PET-OMat-S (machine-learned potential) gives MgSnPBi (space group I2_12_12_1, #24) an enthalpy of formation of -0.1 eV atom⁻¹. HSE06 hybrid DFT predicts that InAl3STe5 (space group Cm, #8) (remark: doubtful: it includes the strain energy of another functional's geometry) has an enthalpy of formation of -0.6 eV atom⁻¹. OFR2 gives LaPd6Pb (space group P4/mmm) an enthalpy of formation of -0.5 eV atom⁻¹. GGA-PBEsol gives LiSnNO (space group Pmmn, #59) an enthalpy of formation of -1.0 eV atom⁻¹. GAM predicts that ZrVPt2Se8 (space group P2/m, #10) (remark: doubtful: it includes the strain energy of another functional's geometry) has an enthalpy of formation of -0.3 eV atom⁻¹. r2SCAN meta-GGA gives Ti5Ga2 (space group C2/m, #12) an enthalpy of formation of -0.4 eV atom⁻¹. r2SCAN meta-GGA predicts that Pb2HFBr2 (space group P-4m2) has an enthalpy of formation of -1.2 eV atom⁻¹. PBEsol+D3 gives GeSSe (space group Ima2, #46) an enthalpy of formation of -0.3 eV atom⁻¹. SevenNet-0 (machine-learned potential) gives VMnAl2 (space group P4/mmm, #123) an enthalpy of formation of -0.2 eV atom⁻¹. GGA-PBEsol gives Zr3NbMg2C2 (space group P3m1, #156) an enthalpy of formation of -0.4 eV atom⁻¹. GGA-PBEsol predicts that TaMoCo6 (space group I4mm) has an enthalpy of formation of -0.1 eV atom⁻¹. GGA-PBEsol predicts that Ta2Mo3 (space group C2/m, #12) has an enthalpy of formation of -0.1 eV atom⁻¹.